Simulation summary

With MACE-MPA-0 (machine-learned potential), we obtain for InN$_2$Ti$_7$ [Fm$\bar{3}$m, #225] a lowest optical phonon at the zone centre (negative if imaginary) of 54.09 cm⁻¹.

Calculations on a 2D slab of Cl$_2$Mg (isotropic in-plane strain of +1%) with DFT-PBEsol yield a lowest optical phonon at the zone centre (negative if imaginary) of 153.8 cm⁻¹.

With MACE-MPA-0 (machine-learned potential), we obtain for K2SrO2 [P-3m1] a lowest optical phonon at the zone centre (negative if imaginary) of 79.23 cm⁻¹.

With SevenNet-0 (machine-learned potential), we obtain for SeTe$_5$Zn$_6$ [C2/m, #12] a lowest optical phonon at the zone centre (negative if imaginary) of -58.20 cm⁻¹.

With SevenNet-l3i5 (machine-learned potential), we obtain for Fe$_4$NiPd$_3$ [I4/mmm, #139] a lowest optical phonon at the zone centre (negative if imaginary) of 50.61 cm⁻¹.

Calculations on Ag5Cu3 [I4mm] with DFT-PBEsol yield a lowest optical phonon at the zone centre (negative if imaginary) of 88.64 cm⁻¹.

With MACE-MPA-0 (machine-learned potential), we obtain for Ni$_6$Pd$_2$Pt [C2/m, #12] a lowest optical phonon at the zone centre (negative if imaginary) of 85.32 cm⁻¹.

Calculations on S [P3$_2$21, #154] with DFT-r2SCAN yield a lowest optical phonon at the zone centre (negative if imaginary) of 92.40 cm⁻¹.